Computed values

SnSiO4 (I-4), (100) surface, 10.5 Å film by GGA-PBEsol -> E_vac − E_CBM 5.45 eV
t-BaSnF₄, atomically thin sheet, 2 layers by rev-vdW-DF2 -> E_vac − E_CBM 2.26 eV